First-principles data

Within r²SCAN, Pd2Ni (Pnma) (spins alternating (010) planes) is found to have a density of electronic states g(E) within roughly 0.4 eV on either side of the Fermi level of 0.919 states/eV per atom, a largest atomic spin magnetic moment of 1.137 Bohr magnetons and an energy with respect to the ferromagnetically initialized state of 13.23 meV per Ni atom. RuIr8 (I4/mmm) was studied in MACE-MPA-0 (machine-learned potential), where its Voigt–Reuss–Hill shear modulus equals 235.6 GPa, its Hill-averaged Young's modulus equals 598.5 GPa, its stiffness matrix element C11 equals 765.6 GPa, its stiffness matrix element C12 equals 233.6 GPa, its stiffness matrix element C13 equals 304.2 GPa and its stiffness matrix element C33 equals 695.2 GPa. C6H12As2O8 (P-1, No. 2) was studied in HSE06+D3, where its computed minimum direct band gap equals 3.484 eV. Ba3Bi2P4 (C2/c) was studied in LC-ωPBE, where its computed band gap Eg equals 5.5 eV.